First-principles data

With DFT-PBEsol, we obtain for LiI (Fm-3m) (+1% uniaxial strain along [001]) a strain-induced change in total energy of 0.250 meV per atom and a uniaxial stress (tension positive) of 0.358 GPa. With PBE+D3(BJ), we obtain for 2H-CSi (P6₃mc, No. 186) (+1.6% isotropic strain within the (0001) plane) a strain-induced change in total energy of 9.801 meV per atom and a mean biaxial stress (tension positive) of 9.062 GPa. Calculations on cooperite (PtS) (uniaxial ε_[001] = +1%, ε⊥ = 0) with DFT-PBE yield a strain-induced change in total energy of 1.661 meV per atom and a uniaxial stress (tension positive) of 2.783 GPa. With DFT-PBEsol, we obtain for antifluorite Na₂Se (+0.5% isotropic strain within the (111) plane) a strain-induced change in total energy of 0.164 meV per atom and a mean biaxial stress (tension positive) of 0.250 GPa. With DFT-PBE, we obtain for zinc-blende SeZn (F4̄3m, No. 216) (+2% isotropic strain within the (111) plane) a strain-induced change in total energy of 6.983 meV per atom and a mean biaxial stress (tension positive) of 2.267 GPa. With GFN1-xTB (tight binding), we obtain for wurtzite BP (P63mc) (-1% biaxial strain in the (0001) plane) a strain-induced change in total energy of 3.283 meV per atom and a mean biaxial stress (tension positive) of -4.476 GPa. With CHGNet 0.3.0 (machine-learned potential), we obtain for ordered Mg₀.₅Zn₀.₅O (P6̄m2, No. 187) (-1% isotropic strain within the (0001) plane) a strain-induced change in total energy of 1.667 meV per atom and a mean biaxial stress (tension positive) of -2.314 GPa. With DFT (LDA), we obtain for C (R3̄m, No. 166) (-1% isotropic strain within the (0001) plane) a strain-induced change in total energy of 7.152 meV per atom and a mean biaxial stress (tension positive) of -13.25 GPa. With DFT-PBE, we obtain for zinc-blende OZn (+1.2% isotropic strain within the (001) plane) a strain-induced change in total energy of 1.069 meV per atom and a mean biaxial stress (tension positive) of 1.164 GPa. With SevenNet-l3i5+D3(BJ) (machine-learned potential), we obtain for 2H-S₂Sn (P3̄m1, No. 164) (under biaxial strain of +2% in the (0001) plane, other dimensions fixed) a strain-induced change in total energy of 8.346 meV per atom and a mean biaxial stress (tension positive) of 2.788 GPa. With DFT-PBEsol, we obtain for Al (Fm-3m) (-1% biaxial strain in the (110) plane) (remark: doubtful: the k-mesh, or the interpolation on it, may be too coarse) a strain-induced change in total energy of 0.582 meV per atom and a mean biaxial stress (tension positive) of -0.960 GPa. With DFT-PBEsol, we obtain for LiZnP (F-43m) (-1.5% uniaxial strain along [111]) a strain-induced change in total energy of 1.658 meV per atom and a uniaxial stress (tension positive) of -2.158 GPa.